First-principles data

We ran rigid-ion Morse (force field) on Zr3GeO8 in Pmmm and found that its shear modulus (Hill average) is 110.9 GPa, its Young's modulus (Hill average) is 292.4 GPa, its Poisson's ratio (Hill average) is 0.318, its longitudinal speed of sound in a polycrystal is 8.729 km/s, its transverse speed of sound in a polycrystal is 4.509 km/s and its elastic Debye temperature is 655.9 K.
We ran r2SCAN+rVV10 on alpha-MoO3 in Pnma and found that its shear modulus (Hill average) is 49.25 GPa, its Young's modulus (Hill average) is 116.4 GPa and its Poisson's ratio (Hill average) is 0.182.
When ZnSiPSb in I212121 is calculated with SevenNet-l3i5 (machine-learned potential), the shear modulus (Hill average) is 26.68 GPa and the Young's modulus (Hill average) is 70.09 GPa.
When AlBAsSb in R3m is calculated with PET-OMAD-S (machine-learned potential), the shear modulus (Hill average) is 48.16 GPa, the Young's modulus (Hill average) is 120.2 GPa, the elastic constant C11 is 147.9 GPa, the elastic constant C12 is 46.09 GPa, the elastic constant C13 is 37.15 GPa and the elastic constant C33 is 181.6 GPa.
When ordered Sn0.5Si0.5O2 in Cmmm is calculated with rigid-ion Morse (force field), the shear modulus (Hill average) is 118.3 GPa, the Young's modulus (Hill average) is 308.1 GPa, the Poisson's ratio (Hill average) is 0.302, the longitudinal speed of sound in a polycrystal is 8.488 km/s, the transverse speed of sound in a polycrystal is 4.521 km/s and the elastic Debye temperature is 696.2 K.
When Rb2PbCuBr6 in Fm-3m is calculated with PET-OMat-S (machine-learned potential), the shear modulus (Hill average) is 7.55 GPa, the Young's modulus (Hill average) is 20.56 GPa, the elastic constant C11 is 33.16 GPa, the elastic constant C12 is 20.43 GPa, the elastic constant C44 is 8.47 GPa and the Poisson's ratio (Hill average) is 0.361.
When Pd2NiAg2Cu7 in Pmm2 is calculated with MACE-MPA-0 (machine-learned potential), the shear modulus (Hill average) is 45.09 GPa, the Young's modulus (Hill average) is 121.3 GPa, the Poisson's ratio (Hill average) is 0.345, the longitudinal speed of sound in a polycrystal is 4.466 km/s, the transverse speed of sound in a polycrystal is 2.174 km/s and the elastic Debye temperature is 305.3 K.
When ordered InSb0.75P0.25 in P-43m is calculated with PBEsol, the shear modulus (Hill average) is 22.43 GPa, the Young's modulus (Hill average) is 58.13 GPa, the elastic constant C11 is 67.82 GPa, the elastic constant C12 is 37.19 GPa, the elastic constant C44 is 28.98 GPa and the Poisson's ratio (Hill average) is 0.296.
When PdNi3Si4 in Amm2 is calculated with MACE-MPA-0 (machine-learned potential), the shear modulus (Hill average) is 62.25 GPa and the Young's modulus (Hill average) is 166.0 GPa.
We ran r²SCAN on In2GaP2As in P3m1 and found that its shear modulus (Hill average) is 36.69 GPa, its Young's modulus (Hill average) is 93.45 GPa, its elastic constant C11 is 122.1 GPa, its elastic constant C12 is 42.53 GPa and its elastic constant C13 is 37.16 GPa.
When KLaTi2O6 in Fm-3m is calculated with MACE-MPA-0 (machine-learned potential), the shear modulus (Hill average) is 105.6 GPa, the Young's modulus (Hill average) is 265.4 GPa, the elastic constant C11 is 329.0 GPa, the elastic constant C12 is 108.4 GPa, the elastic constant C44 is 102.6 GPa and the Poisson's ratio (Hill average) is 0.257.
We ran PET-OMat-S (machine-learned potential) on PtCo3GeSi3 in Pm and found that its shear modulus (Hill average) is 77.71 GPa and its Young's modulus (Hill average) is 203.0 GPa.
When ordered InP0.5As0.5 in Pm is calculated with PBEsol, the shear modulus (Hill average) is 28.70 GPa, the Young's modulus (Hill average) is 74.33 GPa, the Poisson's ratio (Hill average) is 0.295, the Vickers hardness (empirical estimate) is 4.333 GPa, the longitudinal speed of sound in a polycrystal is 4.354 km/s and the transverse speed of sound in a polycrystal is 2.348 km/s.
When WMnB8 in P2/m is calculated with SevenNet-l3i5 (machine-learned potential), the shear modulus (Hill average) is 128.0 GPa and the Young's modulus (Hill average) is 326.9 GPa.
We ran MACE-MPA-0+D3(BJ) (machine-learned potential) on ordered Cd0.5Zn0.5Sc2O4 in F-43m and found that its shear modulus (Hill average) is 59.04 GPa, its Young's modulus (Hill average) is 157.3 GPa, its elastic constant C11 is 206.9 GPa, its elastic constant C12 is 130.7 GPa, its elastic constant C44 is 79.21 GPa and its Poisson's ratio (Hill average) is 0.332.
When AlInO3 in R3c is calculated with MACE-MPA-0 (machine-learned potential), the shear modulus (Hill average) is 91.25 GPa, the Young's modulus (Hill average) is 231.6 GPa, the elastic constant C11 is 344.3 GPa, the elastic constant C12 is 148.3 GPa, the elastic constant C13 is 84.71 GPa and the elastic constant C33 is 231.5 GPa.